DFT results

bixbyite In2O3 (Ia-3), Zr on In's site next to interstitial F, in its lowest form at each charge | DD-r²SCAN (remark: not checked against measurements) | Ω_rel at q = 0 5.3 Å³ | (dE_f/dε_∥)_min over orientations, (001) biaxial strain, tension positive, q = 0 -66 meV/% | largest (most positive or least negative) strain derivative of the formation energy among defect orientations, (001) biaxial tension, q = 0 -57 meV/% | strain derivative of the defect formation energy for uniaxial stress along [110] (tensile strain positive), charge state 0, minimum over defect orientations -42 meV/% | rate of change of the formation energy with uniaxial-stress tensile strain along [110], q = 0, highest value over orientations -1 meV/%
wurtzite GaN (P63mc), Mn on Ga's site next to interstitial F, in its lowest form at each charge | HSE (remark: not checked against measurements) | V_rel (q = +1, EF = VBM) 6.2 Å³ | relaxation volume of the defect with charge +1, electron chemical potential at the CBM 12.3 Å³ | gradient of formation energy against tensile biaxial strain, (001) plane, charge +1, p-type limit (EF at VBM) -154 meV/% | strain derivative of the defect formation energy for uniaxial stress along [100] (tensile strain positive), charge state +1, EF at the VBM, minimum over defect orientations -58 meV/% | max. dE_f/dε over orientations (uniaxial stress ∥ [100], tensile ε > 0, q = +1, EF = E_VBM) -41 meV/%
monoclinic ZrO2 (P21/c), Sc on Zr's site next to a vacancy of O, in its lowest form at each charge | HSE (remark: not checked against measurements) | V_rel (q = +1, EF = VBM) -1.2 Å³ | relaxation volume of the defect with charge +1, electron chemical potential at the CBM -1.8 Å³ | gradient of formation energy against tensile biaxial strain, (001) plane, charge +1, p-type limit (EF at VBM) 40 meV/% | linear coefficient of E_f(ε) for uniaxial stress in the [100] direction, ε > 0 in tension, charge state +1, εF at the VBM 20 meV/%
monoclinic HfO2, Lu-Li pair (Lu_Hf–Li_i), lowest-energy configuration for each charge state | HSE (remark: not checked against measurements) | Ω_rel at q = 0 7.1 Å³ | rate of change of formation energy with (001) in-plane biaxial tensile strain at charge 0 -138 meV/% | dE_f/dε (uniaxial stress ∥ [100], tensile ε > 0, q = 0) -67 meV/%
MgO (Fm-3m), Ni on Mg's site, in its lowest form at each charge | r²SCAN (remark: not checked against measurements) | V_rel (q = -1, EF = VBM) 3.8 Å³ | relaxation volume of the defect with charge -1, electron chemical potential at the CBM -6.0 Å³
Pt, Re-vacancy complex (Re_Pt–v_Pt), at the energy minimum of the migration path | RPBE (remark: the same calculation in PBEsol missed its lab check) | relaxation volume -8.3 Å³
WAl5 (No. 182), O-vacancy pair (O_i–v_Al), vacant Al 6g position | r²SCAN | relaxation volume in a 216-site supercell 0.8 Å³ | minimum interatomic distance between the defect atom and Al 1.81 angstrom | O defect to vacant-site-center distance 1.68 angstrom
Si, Bi-vacancy complex (Bi_Si–v_Si), lowest-energy configuration for each charge state | r²SCAN (remark: the spin is unsure) | Ω_rel at q = 0 1.7 Å³ | (dE_f/dε_∥)_min over orientations, (001) biaxial strain, tension positive, q = 0 -34 meV/% | largest (most positive or least negative) strain derivative of the formation energy among defect orientations, (001) biaxial tension, q = 0 -2 meV/% | strain derivative of the defect formation energy for uniaxial stress along [110] (tensile strain positive), charge state 0, minimum over defect orientations -36 meV/% | rate of change of the formation energy with uniaxial-stress tensile strain along [110], q = 0, highest value over orientations 13 meV/%
AlN, Mg-Ti pair (Mg_Al–Ti_Al), lowest-energy configuration for each charge state | DD-r²SCAN (remark: not checked against measurements) | V_rel (q = -1, EF = VBM) 9.7 Å³ | relaxation volume of the defect with charge -1, electron chemical potential at the CBM 2.7 Å³ | gradient of formation energy against tensile biaxial strain, (001) plane, charge -1, p-type limit (EF at VBM) -390 meV/% | strain derivative of the defect formation energy for uniaxial stress along [100] (tensile strain positive), charge state -1, EF at the VBM, minimum over defect orientations -142 meV/% | max. dE_f/dε over orientations (uniaxial stress ∥ [100], tensile ε > 0, q = -1, EF = E_VBM) -133 meV/%
4H-SiC (P63mc), O on C's site next to Ti on Si's site, in its lowest form at each charge | DD-r²SCAN (remark: not checked against measurements) | V_rel (q = +2, EF = VBM) 2.5 Å³ | relaxation volume of the defect with charge +2, electron chemical potential at the CBM 3.5 Å³ | gradient of formation energy against tensile biaxial strain, (001) plane, charge +2, p-type limit (EF at VBM) -196 meV/% | strain derivative of the defect formation energy for uniaxial stress along [100] (tensile strain positive), charge state +2, EF at the VBM, minimum over defect orientations -100 meV/% | max. dE_f/dε over orientations (uniaxial stress ∥ [100], tensile ε > 0, q = +2, EF = E_VBM) -34 meV/%
ZnO, N-S pair (N_O–S_O), lowest-energy configuration for each charge state | DD-r²SCAN (remark: not checked against measurements) | V_rel (q = +1, EF = VBM) 14.6 Å³ | relaxation volume of the defect with charge +1, electron chemical potential at the CBM 17.1 Å³ | gradient of formation energy against tensile biaxial strain, (001) plane, charge +1, p-type limit (EF at VBM) -65 meV/% | strain derivative of the defect formation energy for uniaxial stress along [100] (tensile strain positive), charge state +1, EF at the VBM, minimum over defect orientations -84 meV/% | max. dE_f/dε over orientations (uniaxial stress ∥ [100], tensile ε > 0, q = +1, EF = E_VBM) 75 meV/%
ZrSiO4 (No. 141), interstitial N (N_i), at the energy minimum of the migration path | GGA-PBEsol (remark: not checked against measurements) | V_rel (q = +3, EF = VBM) 8.2 Å³ | relaxation volume of the defect with charge +3, electron chemical potential at the CBM 20.6 Å³